Relaxed structures from a DFT study of these cases:
- a Si dangling bond (backed by one Ge, one O and one Si) with B in place of the Si near the interface of SiO2 on Si0.5Ge0.5(001) strained to Si
- a Si dangling bond (backed by one Ge, one O and one Si) near the interface of SiO2 on Si0.5Ge0.5(001) strained to Si

They can include metastable forms and reference structures, such as a clean host or a free molecule. Learned potentials proposed many of the starting structures, and made any amorphous part.

A periodic cell (BGe44H5O69Si88, charge -2), relaxed in r2SCAN:
207
Lattice="10.8886 0 0 0 10.8886 0 0.5626 0.159 30.5215" pbc="T T T"
O 2.84 8.121 0.114
O 8.38 2.629 0.227
Si 1.664 7.067 0.617
Si 3.886 9.297 0.644
Si 4.282 4.104 0.692
Si 7.562 7.392 0.741
Si 7.265 1.533 0.768
Si 9.495 3.707 0.816
Si 9.208 9.168 0.798
B 1.229 0.991 0.958
Si 2.764 5.399 1.919
Si 8.347 5.462 1.934
Ge 5.632 8.235 1.918
Ge 0.248 2.518 2.023
Ge 5.684 2.773 2.037
Ge 0.148 8.224 2.014
Si 2.717 10.886 1.956
Si 8.268 10.828 2.14
Ge 4.175 1.349 3.34
Ge 4.22 6.769 3.305
Si 1.521 4.018 3.38
Si 7.032 4.152 3.419
Ge 9.695 6.758 3.426
Ge 9.671 1.284 3.513
Si 1.51 9.537 3.46
Si 6.882 9.533 3.484
Si 2.9 8.165 4.747
Si 2.891 2.749 4.78
Si 8.342 2.778 4.8
Ge 0.163 5.341 4.829
Ge 5.579 5.412 4.807
Si 8.303 8.179 4.777
Ge 5.516 10.87 4.85
Ge 0.145 10.799 4.921
Ge 1.56 1.366 6.225
Ge 6.988 1.379 6.195
Si 4.206 4.066 6.215
Ge 1.58 6.776 6.184
Ge 6.989 6.807 6.217
Si 4.161 9.492 6.23
Si 9.655 4.044 6.256
Si 9.608 9.465 6.254
Ge 5.611 2.761 7.617
Si 2.877 5.393 7.616
Si 8.302 5.387 7.604
Ge 0.163 8.155 7.605
Ge 5.587 8.199 7.626
Si 2.846 10.832 7.622
Si 8.285 10.844 7.606
Ge 0.162 2.733 7.652
Ge 4.198 1.348 8.993
Ge 9.627 1.331 9.043
Si 1.562 4.067 9.04
Si 7 4.076 9.042
Ge 4.2 6.789 9.046
Ge 9.654 6.759 9.008
Si 1.522 9.506 9.032
Si 6.965 9.536 9.037
Si 2.905 2.738 10.425
Ge 5.615 5.396 10.449
Ge 11.047 5.373 10.433
Si 2.863 8.2 10.434
Si 8.316 8.167 10.374
Ge 5.566 10.872 10.425
Si 8.315 2.747 10.453
Ge 11.028 10.818 10.453
Ge 1.58 1.337 11.823
Ge 1.56 6.764 11.833
Ge 7.025 6.801 11.843
Si 9.608 9.464 11.81
Si 4.175 9.562 11.831
Ge 6.934 1.386 11.861
Si 4.234 4.057 11.852
Si 9.672 4.057 11.861
Ge 11.095 2.728 13.229
Si 2.926 5.395 13.234
Ge 10.979 8.112 13.198
Ge 5.604 8.245 13.173
Si 8.239 10.789 13.161
Si 8.351 5.403 13.262
Si 2.877 10.872 13.299
Ge 5.578 2.788 13.359
Ge 9.63 1.243 14.479
Si 1.477 9.44 14.547
Si 1.613 4.067 14.638
Ge 4.28 6.848 14.604
Si 7.038 4.146 14.732
Ge 9.65 6.769 14.745
Si 6.929 9.535 14.662
Ge 4.176 1.391 14.81
Si 10.944 10.709 15.844
Si 8.397 2.654 15.941
Si 2.823 8.168 15.955
Ge 11.15 5.384 16.073
Ge 5.832 5.71 16.104
Si 8.278 8.232 16.066
Si 3.038 2.995 16.206
Ge 5.638 10.893 16.163
O 1.083 0.856 16.599
Si 10.098 3.604 17.224
Si 4.25 4.604 17.343
Si 4 9.604 17.348
Si 9.447 9.749 17.349
Si 7.343 1.167 17.403
Si 1.853 6.576 17.378
Si 0.819 1.999 17.711
O 2.315 2.644 17.703
Ge 6.956 7.186 17.767
O 3.09 5.635 17.922
O 8.432 10.928 17.925
H 3.091 10.548 18.061
O 5.039 3.979 18.636
H 9.667 3.992 18.581
O 6.848 2.018 18.719
O 1.136 7.205 18.71
O 10.016 8.967 18.692
Si 5.362 8.569 18.886
O 0.364 1.231 19.071
Si 6.356 3.414 19.37
O 7.576 4.49 19.441
Si 10.665 7.676 19.43
O 9.623 6.421 19.481
Si 8.033 6.05 19.645
O 5.955 9.865 19.748
O 4.779 7.553 20.059
Si 10.956 1.257 20.647
O 5.893 3.118 20.883
O 11.079 8.149 20.93
O 9.365 1.204 21.023
O 0.702 2.623 21.209
O 7.774 6.361 21.245
Si 5.661 10.433 21.236
O 4.668 0.817 21.313
O 0.723 10.793 21.28
O 3.297 3.022 21.507
Si 4.75 2.38 21.738
Si 4.592 7.697 21.66
Si 10.949 9.441 21.888
O 7.059 10.928 21.864
O 1.604 4.992 21.971
O 3.071 7.288 22.033
Si 8.621 0.265 22.126
Si 1.823 3.369 22.088
O 4.955 9.229 22.076
O 9.364 9.714 22.126
O 5.554 6.708 22.496
Si 7.056 6.151 22.683
Si 2.371 6.098 22.872
O 7.034 4.591 23.148
O 5.236 2.579 23.277
O 0.774 9.16 23.304
O 8.784 0.946 23.579
O 1.603 2.808 23.585
O 3.523 5.254 23.638
O 7.746 7.008 23.879
O 1.418 6.732 24.01
Si 6.249 3.537 24.107
H 2.057 3.214 24.331
Si 0.69 8.088 24.506
O 10.06 7.708 24.821
O 7.255 2.585 24.935
Si 8.105 1.21 25.015
O 5.404 4.397 25.191
Si 3.963 5.117 25.178
Si 8.59 7.247 25.241
O 7.158 10.826 25.405
O 2.813 4.167 25.817
O 1.348 8.71 25.829
O 4.037 6.574 25.854
O 9.304 1.414 26.082
O 8.656 5.851 26.068
O 7.988 8.432 26.179
O 5.46 8.8 26.21
H 2.949 10.607 26.281
Si 6.872 9.586 26.425
O 0.718 2.767 26.558
Si 4.553 7.659 26.944
Si 2.218 9.516 26.935
Si 10.161 2.282 27.142
Si 1.992 3.605 27.094
O 9.33 3.636 27.47
Si 8.911 5.204 27.536
O 3.273 8.434 27.558
O 2.976 2.617 27.906
O 6.867 10.241 27.906
O 5.156 4.135 27.986
O 1.565 4.875 27.981
O 5.386 6.818 28.053
O 1.263 10.148 28.075
O 10.11 6.06 28.243
O 5.261 1.466 28.345
O 10.47 1.311 28.4
O 7.524 5.291 28.352
Si 4.417 2.818 28.617
Si 5.945 5.409 28.647
Si 6.105 0.248 29.031
Si 0.547 5.546 29.052
Si 11.249 10.975 29.137
O 1.368 6.713 29.806
H 7.792 7.317 29.832
O 10.207 9.963 29.83
O 5.079 10.172 29.818
O 7.221 0.928 29.966
O 10.92 4.396 30.041
O 4.17 3.134 30.186
O 5.674 5.326 30.237
O 1.331 0.709 30.288

A periodic cell (BGe44H5O69Si88, charge -1, net moment 1 μB), relaxed in r2SCAN:
207
Lattice="10.8886 0 0 0 10.8886 0 0.5626 0.159 30.5215" pbc="T T T"
O 2.842 8.119 0.125
O 8.378 2.631 0.234
Si 1.665 7.061 0.608
Si 3.894 9.296 0.636
Si 4.286 4.104 0.679
Si 7.564 7.382 0.727
Si 7.264 1.529 0.759
Si 9.501 3.707 0.802
Si 9.215 9.165 0.793
B 1.228 0.987 0.953
Si 2.77 5.397 1.917
Si 8.354 5.464 1.935
Ge 5.638 8.226 1.914
Ge 0.249 2.518 2.019
Ge 5.684 2.771 2.031
Ge 0.153 8.217 2.013
Si 2.723 10.885 1.953
Si 8.27 10.829 2.138
Ge 4.179 1.348 3.335
Ge 4.225 6.765 3.302
Si 1.52 4.019 3.377
Si 7.028 4.151 3.415
Ge 9.7 6.757 3.427
Ge 9.677 1.283 3.507
Si 1.512 9.537 3.456
Si 6.881 9.532 3.481
Si 2.904 8.164 4.747
Si 2.893 2.746 4.78
Si 8.346 2.773 4.798
Ge 0.167 5.346 4.83
Ge 5.577 5.412 4.807
Si 8.305 8.175 4.782
Ge 5.518 10.874 4.848
Ge 0.147 10.801 4.919
Ge 1.558 1.367 6.223
Ge 6.987 1.381 6.193
Si 4.208 4.066 6.215
Ge 1.581 6.78 6.185
Ge 6.984 6.806 6.216
Si 4.164 9.496 6.228
Si 9.657 4.048 6.252
Si 9.613 9.468 6.255
Ge 5.612 2.76 7.621
Si 2.881 5.399 7.62
Si 8.305 5.391 7.609
Ge 0.165 8.153 7.61
Ge 5.589 8.199 7.627
Si 2.847 10.837 7.623
Si 8.29 10.85 7.612
Ge 0.163 2.733 7.653
Ge 9.633 1.334 9.046
Ge 4.2 1.351 8.994
Si 1.56 4.069 9.039
Si 6.997 4.079 9.045
Ge 4.205 6.793 9.047
Ge 9.658 6.759 9.012
Si 1.52 9.509 9.033
Si 6.964 9.54 9.039
Si 2.905 2.739 10.426
Ge 11.047 5.375 10.437
Si 2.864 8.2 10.438
Si 8.316 8.167 10.377
Ge 5.565 10.879 10.43
Si 8.316 2.747 10.456
Ge 5.613 5.402 10.454
Ge 11.03 10.825 10.457
Ge 1.577 1.344 11.829
Ge 1.555 6.769 11.836
Ge 7.022 6.806 11.848
Si 9.608 9.47 11.81
Si 4.178 9.564 11.839
Ge 6.93 1.392 11.863
Si 4.232 4.062 11.856
Si 9.674 4.059 11.867
Ge 11.091 2.726 13.24
Si 2.924 5.403 13.242
Ge 10.975 8.113 13.201
Ge 5.602 8.244 13.181
Si 8.235 10.796 13.164
Si 8.353 5.409 13.269
Si 2.877 10.88 13.306
Ge 5.576 2.791 13.362
Ge 9.624 1.245 14.485
Si 1.474 9.442 14.549
Si 1.608 4.071 14.644
Ge 4.282 6.849 14.611
Si 7.035 4.148 14.733
Ge 9.652 6.774 14.75
Si 6.928 9.537 14.664
Ge 4.18 1.393 14.813
Si 8.394 2.657 15.947
Si 10.946 10.716 15.851
Si 2.821 8.168 15.959
Ge 11.146 5.384 16.081
Ge 5.831 5.712 16.113
Si 8.277 8.234 16.073
Si 3.037 2.994 16.212
Ge 5.634 10.891 16.169
O 1.086 0.871 16.589
Si 10.094 3.606 17.234
Si 7.337 1.17 17.409
Si 4.249 4.602 17.351
Si 1.849 6.579 17.385
Si 3.995 9.605 17.353
Si 9.449 9.751 17.357
Si 0.817 2.001 17.717
O 2.313 2.649 17.706
Ge 6.954 7.192 17.774
O 3.086 5.634 17.914
O 8.429 10.93 17.916
H 3.079 10.555 18.048
O 5.037 3.977 18.639
H 9.66 3.998 18.588
O 6.843 2.02 18.72
O 1.135 7.209 18.712
O 10.018 8.968 18.692
Si 5.356 8.572 18.894
O 0.357 1.22 19.064
Si 6.354 3.415 19.379
O 7.572 4.493 19.433
Si 10.664 7.677 19.438
O 9.622 6.423 19.476
Si 8.034 6.049 19.651
O 5.951 9.869 19.746
O 4.774 7.551 20.057
Si 10.957 1.253 20.646
O 5.895 3.119 20.889
O 11.078 8.15 20.935
O 9.367 1.202 21.02
O 0.708 2.624 21.189
O 7.773 6.36 21.245
Si 5.663 10.433 21.24
O 4.671 0.818 21.315
O 0.728 10.791 21.276
O 3.3 3.023 21.506
Si 4.751 2.379 21.745
Si 4.589 7.694 21.662
Si 10.955 9.444 21.895
O 7.064 10.923 21.86
O 1.603 4.991 21.963
O 3.067 7.288 22.03
Si 8.624 0.266 22.129
Si 1.822 3.369 22.081
O 4.957 9.225 22.073
O 9.37 9.718 22.134
O 5.552 6.701 22.49
Si 7.054 6.147 22.686
Si 2.368 6.095 22.869
O 7.036 4.587 23.147
O 5.236 2.578 23.282
O 0.785 9.161 23.306
O 8.781 0.955 23.578
O 1.593 2.804 23.574
O 3.521 5.252 23.634
O 7.74 7.008 23.879
O 1.414 6.727 24.006
Si 6.25 3.537 24.11
H 2.053 3.201 24.321
Si 0.69 8.084 24.504
O 10.057 7.713 24.81
O 7.253 2.586 24.943
Si 8.103 1.21 25.015
O 5.405 4.403 25.19
Si 3.961 5.116 25.173
Si 8.591 7.247 25.236
O 7.158 10.824 25.401
O 2.817 4.157 25.812
O 1.344 8.699 25.833
O 4.029 6.57 25.856
O 9.3 1.409 26.086
O 8.663 5.849 26.063
O 7.987 8.428 26.179
O 5.459 8.797 26.206
H 2.941 10.605 26.277
Si 6.872 9.582 26.417
O 0.718 2.76 26.557
Si 4.55 7.657 26.939
Si 2.216 9.511 26.931
Si 10.16 2.279 27.14
Si 1.993 3.6 27.085
O 9.335 3.635 27.475
Si 8.912 5.202 27.53
O 3.274 8.436 27.561
O 2.972 2.615 27.909
O 6.869 10.236 27.901
O 5.156 4.133 27.985
O 1.565 4.875 27.971
O 5.384 6.819 28.052
O 1.261 10.139 28.078
O 10.106 6.06 28.247
O 5.262 1.465 28.347
O 7.526 5.291 28.348
O 10.469 1.31 28.404
Si 4.415 2.816 28.611
Si 5.946 5.409 28.637
Si 6.108 0.245 29.02
Si 0.549 5.544 29.04
Si 11.245 10.97 29.13
O 1.371 6.708 29.803
H 7.799 7.314 29.819
O 10.202 9.958 29.829
O 5.085 10.17 29.816
O 7.224 0.918 29.964
O 10.931 4.394 30.038
O 4.17 3.132 30.184
O 5.68 5.325 30.233
O 1.324 0.694 30.295

A periodic cell (BGe44H5O69Si88, charge +1, net moment 1 μB), relaxed in r2SCAN:
207
Lattice="10.8886 0 0 0 10.8886 0 0.5626 0.159 30.5215" pbc="T T T"
O 2.832 8.122 0.139
O 8.369 2.632 0.243
Si 4.281 4.104 0.647
Si 1.656 7.054 0.585
Si 3.894 9.296 0.615
Si 7.255 1.522 0.736
Si 7.554 7.37 0.701
Si 9.501 3.708 0.778
Si 9.211 9.161 0.773
B 1.219 0.978 0.94
Si 2.77 5.395 1.909
Si 8.35 5.467 1.929
Ge 5.635 8.214 1.902
Si 2.726 10.885 1.948
Ge 0.242 2.518 2.011
Ge 5.673 2.768 2.016
Ge 0.146 8.211 2.005
Si 8.267 10.829 2.132
Ge 4.178 1.35 3.323
Ge 4.221 6.762 3.286
Si 1.513 4.02 3.363
Si 7.015 4.147 3.396
Ge 9.697 6.758 3.417
Si 1.506 9.536 3.438
Ge 9.677 1.283 3.49
Si 6.872 9.528 3.467
Si 2.899 8.161 4.75
Si 2.886 2.742 4.782
Si 8.338 2.767 4.799
Ge 0.165 5.353 4.827
Ge 5.572 5.417 4.804
Si 8.3 8.17 4.79
Ge 5.514 10.879 4.843
Ge 0.142 10.802 4.915
Ge 1.547 1.364 6.215
Ge 6.975 1.38 6.189
Si 4.205 4.07 6.206
Si 9.655 4.054 6.241
Ge 1.571 6.782 6.181
Ge 6.971 6.803 6.212
Si 4.163 9.502 6.219
Si 9.612 9.473 6.251
Ge 5.603 2.758 7.631
Si 2.88 5.406 7.632
Si 8.304 5.398 7.621
Ge 0.16 8.15 7.622
Ge 5.58 8.198 7.636
Si 2.845 10.844 7.633
Si 8.289 10.859 7.627
Ge 0.155 2.73 7.66
Ge 4.194 1.355 8.999
Si 1.551 4.071 9.038
Si 6.986 4.082 9.048
Ge 9.656 6.761 9.02
Si 1.513 9.512 9.035
Si 6.954 9.542 9.04
Ge 9.632 1.338 9.054
Ge 4.204 6.797 9.052
Si 2.896 2.74 10.444
Si 8.307 8.166 10.394
Ge 5.56 10.888 10.448
Si 8.308 2.747 10.476
Ge 5.608 5.41 10.473
Ge 11.043 5.379 10.453
Si 2.857 8.199 10.458
Ge 11.028 10.833 10.473
Ge 1.568 1.351 11.845
Si 9.602 9.476 11.817
Ge 6.916 1.4 11.877
Si 4.226 4.068 11.866
Si 9.669 4.064 11.878
Ge 1.544 6.774 11.851
Ge 7.012 6.812 11.864
Si 4.175 9.568 11.852
Ge 10.964 8.114 13.221
Ge 5.593 8.244 13.208
Si 8.226 10.803 13.179
Ge 11.079 2.724 13.268
Si 2.919 5.41 13.266
Si 8.35 5.416 13.293
Si 2.872 10.888 13.328
Ge 5.566 2.795 13.384
Ge 9.611 1.248 14.503
Ge 4.277 6.85 14.633
Si 1.468 9.444 14.56
Si 1.6 4.074 14.66
Si 6.923 9.541 14.679
Ge 4.177 1.396 14.83
Si 7.026 4.153 14.75
Ge 9.647 6.778 14.771
Si 10.943 10.725 15.869
Si 8.387 2.662 15.97
Si 2.814 8.171 15.977
Ge 11.139 5.385 16.104
Ge 5.828 5.719 16.137
Si 8.272 8.24 16.094
Si 3.031 2.996 16.235
Ge 5.626 10.891 16.188
O 1.084 0.899 16.569
Si 10.088 3.609 17.259
Si 7.327 1.174 17.432
Si 4.247 4.603 17.375
Si 1.842 6.585 17.407
Si 3.985 9.61 17.37
Si 9.451 9.757 17.383
Si 0.811 1.998 17.733
O 2.306 2.652 17.72
Ge 6.953 7.199 17.795
O 3.08 5.636 17.916
O 8.422 10.933 17.918
H 3.061 10.569 18.037
H 9.65 4.006 18.607
O 6.833 2.024 18.732
O 5.034 3.978 18.652
O 1.13 7.219 18.722
O 10.016 8.969 18.704
Si 5.348 8.58 18.915
O 11.228 1.189 19.051
Si 6.35 3.418 19.403
O 7.569 4.497 19.426
O 9.619 6.425 19.473
Si 10.66 7.68 19.462
Si 8.037 6.045 19.67
O 5.943 9.881 19.745
O 4.769 7.551 20.059
Si 10.956 1.247 20.646
O 5.895 3.124 20.907
O 9.368 1.202 21.019
O 11.072 8.151 20.952
O 0.718 2.628 21.143
O 4.67 0.823 21.319
O 7.769 6.36 21.251
Si 5.66 10.439 21.251
O 0.731 10.79 21.277
O 3.3 3.029 21.507
Si 4.582 7.694 21.67
Si 4.745 2.382 21.761
O 1.597 4.995 21.944
Si 10.957 9.45 21.912
O 7.066 10.923 21.858
O 3.059 7.29 22.026
Si 8.623 0.272 22.135
Si 1.814 3.372 22.062
O 4.956 9.225 22.072
O 9.373 9.726 22.147
O 5.546 6.697 22.488
Si 7.046 6.145 22.694
Si 2.359 6.092 22.86
O 7.033 4.585 23.152
O 5.231 2.577 23.296
O 0.79 9.165 23.319
O 1.558 2.802 23.549
O 8.775 0.971 23.579
O 3.513 5.248 23.623
O 7.731 7.011 23.88
O 1.408 6.719 24.002
Si 6.247 3.54 24.119
H 2.027 3.182 24.298
Si 0.688 8.075 24.505
O 10.054 7.706 24.81
Si 8.092 1.213 25.015
O 7.247 2.591 24.96
O 5.402 4.414 25.194
Si 3.952 5.115 25.161
Si 8.588 7.247 25.232
O 7.148 10.823 25.392
O 2.815 4.146 25.801
O 1.34 8.678 25.843
O 4.008 6.566 25.855
O 9.285 1.397 26.098
O 8.655 5.847 26.061
O 7.987 8.425 26.18
O 5.454 8.791 26.192
H 2.925 10.607 26.271
Si 6.867 9.576 26.397
O 0.708 2.751 26.548
Si 4.543 7.656 26.924
Si 2.214 9.503 26.923
Si 10.152 2.275 27.131
Si 1.985 3.592 27.065
O 9.335 3.633 27.484
Si 8.903 5.197 27.52
O 3.28 8.442 27.567
O 2.956 2.61 27.908
O 6.862 10.227 27.89
O 5.146 4.13 27.983
O 1.559 4.869 27.956
O 5.378 6.819 28.045
O 1.259 10.126 28.082
O 5.255 1.465 28.346
O 10.09 6.057 28.257
O 10.467 1.315 28.41
O 7.521 5.284 28.353
Si 4.401 2.813 28.595
Si 5.94 5.409 28.616
Si 6.104 0.24 28.994
Si 0.544 5.539 29.014
Si 11.236 10.963 29.109
O 1.365 6.701 29.794
H 7.794 7.299 29.795
O 10.189 9.954 29.822
O 5.085 10.17 29.811
O 7.22 0.902 29.958
O 10.945 4.394 30.037
O 4.159 3.127 30.178
O 5.675 5.329 30.223
O 1.308 0.67 30.303

A periodic cell (BGe44H5O69Si88, charge +2), relaxed in r2SCAN:
207
Lattice="10.8886 0 0 0 10.8886 0 0.5626 0.159 30.5215" pbc="T T T"
O 2.825 8.127 0.142
O 8.368 2.632 0.242
Si 4.278 4.106 0.631
Si 1.651 7.054 0.571
Si 3.892 9.3 0.603
Si 7.253 1.52 0.721
Si 7.545 7.366 0.687
Si 9.501 3.709 0.764
Si 9.205 9.161 0.756
B 1.215 0.973 0.928
Si 2.77 5.397 1.905
Si 8.347 5.468 1.922
Ge 5.632 8.213 1.895
Si 2.727 10.887 1.944
Ge 0.242 2.518 2.006
Ge 5.669 2.767 2.007
Ge 0.139 8.211 1.997
Si 8.267 10.828 2.128
Ge 4.178 1.351 3.314
Ge 4.22 6.763 3.276
Si 1.513 4.019 3.352
Si 7.012 4.144 3.381
Ge 9.695 6.757 3.408
Si 1.504 9.534 3.423
Ge 9.677 1.284 3.479
Si 6.871 9.526 3.456
Si 2.883 2.74 4.782
Si 8.335 2.767 4.799
Ge 0.165 5.352 4.823
Ge 5.574 5.418 4.8
Si 2.898 8.16 4.75
Si 8.299 8.169 4.79
Ge 5.515 10.88 4.839
Ge 0.141 10.799 4.912
Ge 1.545 1.36 6.208
Ge 6.973 1.377 6.183
Si 4.206 4.072 6.196
Si 9.656 4.054 6.233
Ge 1.57 6.779 6.175
Ge 6.97 6.801 6.207
Si 4.165 9.503 6.211
Si 9.612 9.473 6.245
Ge 5.602 2.757 7.633
Si 2.882 5.406 7.636
Si 8.307 5.398 7.625
Ge 0.16 8.148 7.624
Ge 5.578 8.196 7.638
Si 2.847 10.843 7.638
Si 8.289 10.86 7.631
Ge 0.154 2.728 7.661
Ge 4.195 1.357 8.998
Si 1.552 4.069 9.034
Si 6.986 4.081 9.044
Ge 9.657 6.763 9.02
Si 1.514 9.51 9.032
Si 6.953 9.54 9.037
Ge 9.633 1.339 9.054
Ge 4.205 6.797 9.052
Si 8.306 8.165 10.403
Si 2.897 2.74 10.454
Si 8.307 2.746 10.485
Ge 5.612 5.411 10.48
Ge 11.047 5.38 10.459
Si 2.856 8.197 10.468
Ge 11.031 10.833 10.479
Ge 5.562 10.889 10.455
Ge 1.569 1.349 11.847
Si 9.604 9.477 11.819
Ge 6.915 1.401 11.881
Si 4.229 4.069 11.869
Si 9.671 4.065 11.879
Ge 1.546 6.771 11.856
Ge 7.013 6.811 11.87
Si 4.176 9.569 11.853
Ge 10.964 8.113 13.232
Ge 5.593 8.244 13.221
Si 8.229 10.803 13.187
Ge 11.08 2.723 13.28
Si 2.923 5.41 13.279
Si 8.354 5.416 13.305
Si 2.875 10.889 13.339
Ge 5.568 2.796 13.396
Ge 9.609 1.251 14.509
Ge 4.277 6.85 14.643
Si 1.47 9.444 14.565
Si 1.601 4.072 14.667
Si 6.926 9.543 14.685
Ge 4.177 1.397 14.836
Si 7.029 4.155 14.76
Ge 9.649 6.778 14.781
Si 10.945 10.727 15.877
Si 8.391 2.663 15.985
Si 2.815 8.172 15.989
Ge 11.143 5.383 16.119
Si 8.275 8.242 16.107
Ge 5.832 5.724 16.15
Ge 5.629 10.892 16.198
Si 3.034 2.997 16.251
O 1.085 0.912 16.559
Si 10.091 3.61 17.274
Si 7.33 1.175 17.446
Si 4.251 4.604 17.39
Si 1.845 6.587 17.422
Si 3.987 9.612 17.377
Si 9.456 9.759 17.397
Si 0.814 1.994 17.744
O 2.309 2.649 17.729
Ge 6.958 7.2 17.806
O 3.084 5.638 17.923
O 8.424 10.933 17.923
H 3.061 10.574 18.038
H 9.655 4.008 18.622
O 6.834 2.025 18.739
O 5.041 3.977 18.66
O 1.133 7.221 18.732
O 10.021 8.968 18.711
Si 5.349 8.583 18.926
O 11.227 1.17 19.046
Si 6.355 3.419 19.416
O 7.574 4.497 19.425
O 9.623 6.425 19.474
Si 10.664 7.68 19.478
Si 8.044 6.042 19.682
O 5.94 9.887 19.744
O 4.768 7.55 20.059
Si 10.961 1.242 20.647
O 5.903 3.125 20.917
O 9.373 1.2 21.016
O 11.072 8.151 20.964
O 0.726 2.629 21.12
O 4.674 0.825 21.324
O 7.771 6.36 21.256
Si 5.662 10.441 21.256
O 0.739 10.789 21.28
O 3.305 3.032 21.499
Si 4.58 7.694 21.674
Si 4.747 2.384 21.768
O 1.6 4.996 21.93
Si 10.962 9.453 21.924
O 7.072 10.921 21.854
Si 1.816 3.374 22.049
O 3.057 7.292 22.024
Si 8.627 0.276 22.137
O 4.959 9.224 22.071
O 9.38 9.731 22.159
O 5.544 6.693 22.485
Si 7.044 6.145 22.7
Si 2.356 6.09 22.854
O 7.036 4.585 23.154
O 5.228 2.582 23.303
O 0.799 9.166 23.328
O 1.553 2.801 23.533
O 8.771 0.985 23.576
O 3.51 5.247 23.618
O 7.726 7.016 23.882
O 1.402 6.712 23.995
Si 6.246 3.544 24.125
H 2.03 3.171 24.282
Si 0.689 8.068 24.506
O 10.053 7.705 24.808
Si 8.088 1.216 25.012
O 7.243 2.595 24.969
O 5.403 4.425 25.195
Si 3.949 5.117 25.156
Si 8.587 7.248 25.23
O 7.145 10.822 25.383
O 2.819 4.139 25.796
O 1.342 8.659 25.849
O 3.997 6.566 25.856
O 9.278 1.393 26.1
O 8.65 5.848 26.061
O 7.988 8.426 26.182
O 5.453 8.789 26.181
H 2.916 10.607 26.26
Si 6.865 9.575 26.385
O 0.705 2.748 26.538
Si 4.542 7.657 26.916
Si 2.215 9.499 26.916
Si 10.149 2.275 27.123
Si 1.98 3.59 27.053
O 9.337 3.633 27.486
Si 8.898 5.196 27.516
O 3.287 8.449 27.569
O 2.945 2.61 27.91
O 1.553 4.869 27.944
O 6.855 10.226 27.881
O 5.136 4.132 27.982
O 5.381 6.823 28.04
O 1.26 10.119 28.081
O 5.25 1.469 28.345
O 10.081 6.058 28.262
O 10.469 1.319 28.409
O 7.519 5.277 28.356
Si 4.392 2.815 28.586
Si 5.937 5.411 28.605
Si 6.101 0.242 28.979
Si 0.542 5.539 29
Si 11.233 10.96 29.093
O 1.365 6.699 29.786
H 7.782 7.294 29.783
O 10.182 9.954 29.812
O 5.085 10.174 29.807
O 7.219 0.899 29.951
O 10.953 4.395 30.037
O 4.152 3.127 30.175
O 5.671 5.334 30.218
O 1.301 0.659 30.302
